With DFT-HSE06, we obtain for NpCrRb2Se4 (No. 10) a calculated direct band gap of 0.42 eV.